Calculated properties

bare Ta(110), ordered monolayer of the alkyne C10H18 (R-C≡CH → RCC* + ½ H2, R = octyl), 4.35 molecules per nm², 1 per cell by r²SCAN+rVV10 on rev-vdW-DF2 geometries (remark: this kind of calculation missed its lab check; such changes were mostly too negative) → work function difference (coated minus uncoated) -1.12 eV
bare Ni(111) surface, ordered monolayer of the sulfonic acid C12H26O3S (R-SO3H → RSO3* + ½ H2, R = dodecyl), 4.81 molecules/nm², 1 per cell by rev-vdW-DF2 (remark: this kind of calculation missed its lab check; such changes were mostly too negative) → work function difference (coated minus uncoated) -0.51 eV
bare Ir(111) surface, ordered monolayer of the alcohol C18H38O (R-OH → RO* + ½ H2, R = octadecyl), 3.93 molecules/nm², 1 per cell by BEEF-vdW on rev-vdW-DF2 geometries (remark: this kind of calculation missed its lab check; such changes were mostly too negative) → work function difference (coated minus uncoated) -1.09 eV
clean TiN(100) surface, ordered monolayer of the alcohol C8H18O (R-OH → RO* + ½ H2, R = octyl), 4.48 molecules/nm², 2 per cell by rev-vdW-DF2 (remark: this kind of calculation missed its lab check; such changes were mostly too negative) → work function difference (coated minus uncoated) 0.28 eV